Simulation summary

PBEsol on rescaled r2SCAN geometries predicts that a free-standing 0.63 nm thick (100) film of W (space group Im-3m, #229) (4-atomic-layer film with current flowing along [001] at 300 K) (remark: not checked against measurements; functionals differ widely on its moments) has a ballistic Landauer conductance per width of 9.09 G₀/nm, a ballistic conductance per unit cross-sectional area of 1.12 ×10¹⁵ S/m², a ratio of ballistic conductance per cross-sectional area to that of the bulk of 1.13 and an electrical conductivity normalized to the bulk value for the same constant relaxation time of 0.519.
r2SCAN+rVV10 gives an unsupported (011) nanosheet comprising 5 cationic layers of m-ZrO2 (P21/c) (zero adsorbate coverage) (remark: not checked against measurements) an average bond length of 2-fold coordinated O at the surface with the lower vacuum level of 1.99 Å, a mean Bader partial charge of O with cation coordination number 2 at the lower-vacuum-level termination of -1.22 e, an average bond length of 3-fold coordinated O at the surface with the lower vacuum level of 2.14 Å and a mean Bader partial charge of O with cation coordination number 3 at the lower-vacuum-level termination of -1.33 e.
r2SCAN+rVV10 gives a single Ru adatom on a pseudomorphic Ag bilayer on Ru(0001) (remark: this method missed its lab check on metal adatoms; the adatom is metastable, as it's lower once it enters or rearranges the surface; the added element's arrangement is assumed) an adsorption energy relative to the free atom (negative = bound) of -2.749 eV.
HSE predicts that interstitial H in the SiO2/Si(110) interface region (depth 2.2 Å in Si (interface 1), bonded to 2 Si in charge state +1 and to 1 Si in charge state -1) (remark: one site in one model; this method missed its lab check; includes rebonding) has a mass-weighted structural difference between the equilibrium geometries in charge states +1 and -1 of 4.2 amu^½ Å.
ωB97M-V/SMD//B3LYP-D4 predicts that OH⁻-mediated Y–O bond cleavage in the Y(OH)2(H2O)-OSi(OH)3 cluster model of yttrium silicate in aqueous solution (3 additional explicit water molecules, 1 M etchant, hydrolysis) (remark: this method missed its lab check; the change with temperature is unreliable; the metal has fewer neighbors than in many solids, so may react far more easily than its film; the metal may hold too few waters; ωB97M-V's barriers on metals are below measured ones; forms with a further bridge, which can be much lower, were left out) has a Gibbs free energy barrier at 80 °C (largest rise from the reactants or any preceding minimum) of 38.6 kJ mol⁻¹ and a base-10 logarithm of the per-bond Eyring rate in s⁻¹ at 80 °C and an etchant concentration of 1 mol L⁻¹ of 7.2.
rev-vdW-DF2 predicts that COH on Ir(211) has a closest C(ads)–Ir(surf) contact of 1.95 Å, an intra-adsorbate C–O bond length of 1.31 Å and an intra-adsorbate O–H bond length of 0.98 Å.
PBEsol on r2SCAN+rVV10 geometries gives an unsupported (001) nanosheet comprising 6 cationic layers of m-Hf0.5Zr0.5O2 (P21/c) (ordered in alternate Hf and Zr planes, lattice relaxed in the film plane, areas from the initial cut, zero adsorbate coverage) (remark: not checked against measurements) an E_rel of the parent crystal (reference: bulk monoclinic P21/c) of 0.1 meV per cation.
HSE06 on r2SCAN+rVV10 geometries gives a free-standing (112) film of 6 cation layers cut from tetragonal (P42/nmc) HfO2 (indexed on a 3.6 × 3.6 × 5.2 Å cell, bare, held to its symmetry) (remark: not checked against measurements) an E_rel of the parent crystal (reference: bulk monoclinic P21/c) of 154.7 meV per cation.
r2SCAN+rVV10//rev-vdW-DF2 predicts that CpH adsorbed on Al/Ir-terminated IrAl(110) (remark: the same calculation in rev-vdW-DF2 missed its lab check) has an adsorption energy E_ads (negative = bound) of -2.45 eV and a formation energy relative to CH4(g) and H2(g) of 4.31 eV.
r2SCAN+rVV10 gives the 4-layer hexagonal (4H) form of PrScO3 (at equilibrium lattice parameters) (remark: not checked against measurements; the 4H hexagonal cell's phonons weren't tested) an E − E_perovskite of 679.3 meV per formula unit.
RPBE + dilute-defect thermodynamics gives interstitial Si in RhSi (space group P213) (remark: not checked against measurements; a host atom left its site as it relaxed; may not be converged with the cell's size) an effective defect formation energy in the stoichiometric compound at low temperature of 4.53 eV.
scalar-relativistic LDA predicts that a neutral Li atom interacting with a neutral Ar atom in vacuum (lowest potential curve found, separated-atom asymptote set to zero) (remark: not checked against measurements) has an interaction energy at a separation of 0.25 Å of 906.4 eV, an interaction energy at a separation of 0.3 Å of 629.1 eV, an interaction energy at a separation of 0.35 Å of 446.3 eV, an interaction energy at a separation of 0.4 Å of 322.6 eV, an interaction energy at a separation of 0.45 Å of 238.0 eV and an interaction energy at a separation of 0.5 Å of 179.4 eV.
r2SCAN-D4//ωB97X-D3(BJ) gives the gas-phase dissociative ionization e⁻ + GaMe(OSiMe3) → GaMe + OSiMe3⁺ (rearranged) + 2 e⁻ (remark: not checked against measurements) a 0 K thermochemical threshold energy of 9.29 eV.
RPBE on r2SCAN geometries gives Cu migration by the vacancy mechanism in ZrN (space group Fm-3m) (on Zr's site, paired with a vacancy of Zr) (remark: not checked against measurements) an E_b(solute–vacancy), with E_b > 0 for attraction of 0.25 eV.
ωB97M-V/C-PCM//B3LYP-D4 predicts that the aqueous cleavage of the Si-O bond of SiF3-OSi(OH)3 (a cluster model of SiO2) by water (helped by NH4⁺) (explicit solvation by 3 further H2O, 1 mol dm⁻³ etchant, by an associative mechanism) (remark: this method missed its lab check) has a Gibbs free energy barrier at 25 °C (largest rise from the reactants or any preceding minimum) of 48.6 kJ mol⁻¹ and a base-10 logarithm of the per-bond Eyring rate in s⁻¹ at 25 °C and an etchant concentration of 1 mol L⁻¹ of 4.3.
transition-state theory on ωB97M-V//r2SCAN+rVV10 gives H2 adsorbed on a full inhibitor layer of (dimethylamino)trimethylsilane (bound by SiMe3(NMe2) + H* → SiC3H9* + C2H7N; 3.9 per nm²) on amorphous Ta2O5 film surface with an areal OH density of 4.7/nm² (1.27 nm² supercell) (remark: r2SCAN+rVV10 missed its lab check on layers' densities and losses; one patch of a glass that a learned potential made; the slab has a lower form) a log10 k_des (k_des in s⁻¹) for desorption of the intact molecule at 150 °C of 12.2, a log10 k_des (k_des in s⁻¹) for desorption of the intact molecule at 250 °C of 12.2, a log10 k_des (k_des in s⁻¹) for desorption of the intact molecule at 350 °C of 12.2 and a log10 k_des (k_des in s⁻¹) for desorption of the intact molecule at 450 °C of 12.2.